compound & symmetry & system & theory & quadrupole coupling eQVzz/h of ⁶⁹Ga [MHz] & net spin on the atom (in its Voronoi cell) [electrons] \\
\hline
Ga1 N1 & - & Cd(Ga)–Fe(Ga) pair, charge 0, spin 2, about C1 symmetry, nucleus: Ga with 4 N at 1.93 to 1.98 Å, 3.18 Å from the atom with the most spin & DD-PBE0 on HSE06 geometries & 13.3 & 0.011 \\
beta-Ga2O3 & C2/m & Ca on Ga's site next to Zn on Ga's site, charge -1, spin 1/2, on the Ga site with 4 O at a mean 1.84 Å and the Ga site with 6 O at a mean 2.00 Å, about C1 symmetry, nucleus: Ga with 4 O at 1.81 to 1.86 Å, 1.86 Å from the atom with the most spin & DD-PBE0 on HSE06 geometries & 29.5 & -0.005 \\